DFT results

## WMo3Se8 (P-6m2), Sc substituting for W, 1 in 4
rVV10 results
remark: doubtful
substitution energy E_sub: -0.6 eV

## hexagonal CaPd2Ga3 (P6/mmm, #191), Ta dopant on a Ca site, on 1 of 6 sublattice sites
BEEF-vdW results
remark: doubtful: it includes the strain energy of another functional's geometry
substitution energy E_sub: 2.4 eV

## orthorhombic CdZn2Te3 (C2221, #20), B dopant on a Zn site (site 2 of 2), on 1 of 8 sublattice sites
GAM results
remark: doubtful: it includes the strain energy of another functional's geometry
substitution energy E_sub: 3.6 eV

## monoclinic Ag2AsS3 (Cm, #8), Te dopant on a S site (next to 2 Ag and 2 As), on 1 of 15 sublattice sites
r²SCAN results
remark: doubtful: the cells may differ in a second way, such as a distortion that only some of them made, so their differences needn't come from the stated change
substitution energy E_sub: 0.2 eV

## orthorhombic CaTi2O4 (Cmcm, #63), Ba dopant on a Ca site, on 1 of 6 sublattice sites
GGA-PBEsol results
substitution energy E_sub: 1.9 eV

## triclinic Hg2Zn4STe5 (P1, #1), Cu dopant on a Zn site (site 4 of 4), on 1 of 12 sublattice sites
r²SCAN results
substitution energy E_sub: 1.3 eV

## Pt2SSe2Te (Pm), As substituting for Te (site 2 of 2), 1 in 4
r2SCAN+D3(BJ) results
substitution energy E_sub: 0.1 eV

## tetragonal Ni6In2C (P4/mmm, #123), Ge dopant on a C site, on 1 of 4 sublattice sites
r²SCAN results
substitution energy E_sub: 0.7 eV

## Heusler MnCo2Si (Fm-3m), Ga substituting for Si, 1 in 8
r2SCAN+rVV10 results
substitution energy E_sub: 0.9 eV

## monoclinic BaH2O7Cl2 (C2/c, #15), Se dopant on a Cl site, on 1 of 4 sublattice sites
r²SCAN results
substitution energy E_sub: -1.7 eV

## rhombohedral Hf3Zr4N7 (R3, #146), S dopant on a N site (site 2 of 3), on 1 of 14 sublattice sites
OFR2 results
remark: doubtful: it includes the strain energy of another functional's geometry
substitution energy E_sub: 2.6 eV

## Sr2Ca2SbBiO (I4mm), P substituting for Bi, 1 in 5
LDA results
remark: doubtful: it includes the strain energy of another functional's geometry
substitution energy E_sub: -0.3 eV

## GeS2 (I-42d), Bi substituting for S, 1 in 20
GGA-PBEsol results
substitution energy E_sub: 1.4 eV

## La2Cu2P3 (P-1), Sb substituting for P (8-fold site), 1 in 12
PET-OMAD-S (machine-learned potential) results
substitution energy E_sub: 1.0 eV

## L12 Ni3Fe (Pm-3m), Bi substituting for Ni, 1 in 24
AM05 results
remark: doubtful: it includes the strain energy of another functional's geometry
substitution energy E_sub: 2.2 eV

## 2H-TaS2 (P63/mmc, #194), Cd dopant on a Ta site, on 1 of 8 sublattice sites
r²SCAN results
remark: doubtful: it includes the strain energy of another functional's geometry
substitution energy E_sub: 4.0 eV

## tetragonal Ca2RuIr3Si4 (P-4m2, #115), Sr dopant on a Ca site, on 1 of 8 sublattice sites
GGA-PBEsol results
substitution energy E_sub: 0.4 eV

## orthorhombic MgCuVO4 (Cmcm, #63), Cl dopant on an O site (4-fold site), on 1 of 16 sublattice sites
GGA-PBEsol results
substitution energy E_sub: 2.9 eV

## SrZnF4 (C2/c), Ba substituting for Sr, 1 in 4
HSE06 results
remark: doubtful: it includes the strain energy of another functional's geometry
substitution energy E_sub: 0.2 eV

## rhombohedral BaRhPt2Ga4 (R-3m, #166), Pd dopant on a Rh site, on 1 of 4 sublattice sites
BEEF-vdW results
substitution energy E_sub: 0.1 eV

## rocksalt PbTe, Ru dopant on a Pb site, on 1 of 16 sublattice sites
MACE-MPA-0 (machine-learned potential) results
substitution energy E_sub: 2.3 eV

## orthorhombic Mg2Pt3Al (Cmmm, #65), Li dopant on a Mg site (site 3 of 3), on 1 of 12 sublattice sites
SevenNet-0 (machine-learned potential) results
substitution energy E_sub: 0.4 eV

## tetragonal Ti5Al11 (P4mm, #99), Zn dopant on an Al site (site 7 of 7), on 1 of 22 sublattice sites
r2SCAN+SOC results
substitution energy E_sub: 0.4 eV

## orthorhombic MgSiN2, Cl dopant on a N site (site 2 of 2), on 1 of 16 sublattice sites
SevenNet-l3i5 (machine-learned potential) results
substitution energy E_sub: 5.0 eV

## Cu11In9 (P2/m), Zn substituting for In (site 1 of 5), 1 in 18
BLYP results
remark: doubtful: it includes the strain energy of another functional's geometry
substitution energy E_sub: -0.6 eV

## hexagonal YPtPdIn (P63mc, #186), Sr dopant on an Y site, on 1 of 8 sublattice sites
r2SCAN+SOC results
remark: doubtful: it includes the strain energy of another functional's geometry
substitution energy E_sub: 1.3 eV

## trigonal Sc2Ru3Sn (P-3m1, #164), Ir dopant on a Ru site (next to 6 Sc and 2 Sn), on 1 of 18 sublattice sites
HSE06 results
substitution energy E_sub: -1.0 eV

## Ca2Cr2O5 (Cm), Co substituting for Cr (4-fold site), 1 in 8
HSE06 results
remark: not the ground state
substitution energy E_sub: 0.7 eV

## trigonal Ga3AlN2As2 (P3m1, #156), Se dopant on an As site (next to 1 Al and 3 Ga), on 1 of 8 sublattice sites
PBEsol+D3(BJ) results
remark: doubtful: it includes the strain energy of another functional's geometry
substitution energy E_sub: -0.5 eV

## trigonal Ba3SrNb2O9 (P-3m1, #164), Sn dopant on a Nb site, on 1 of 4 sublattice sites
PET-OMat-S (machine-learned potential) results
substitution energy E_sub: 5.3 eV

## orthorhombic MgP2 (Pna21, #33), Te dopant on a P site (site 2 of 2), on 1 of 16 sublattice sites
HSE06 results
substitution energy E_sub: 1.3 eV

## Cr3MnGa2 (P4mm), Ge substituting for Ga (next to 6 Cr, 4 Ga and 4 Mn), 1 in 8
r²SCAN results
substitution energy E_sub: 0.3 eV